With RPBE, we obtain for NaAl(CO3)2 in R-3 (compare: mixture) a band gap in RPBE of 4.73 eV.

Calculations on tetragonal SiO₂ in No. 122 (compare: structure) with RPBE yield a band gap in RPBE of 4.90 eV. Experimentally, SiO2 (phase not stated) has a band gap of 8.8 eV (approximate value).

With RPBE, we obtain for tetragonal FeCoAu₂ in No. 123 (compare: mixture) a band gap in RPBE of 0.00 eV.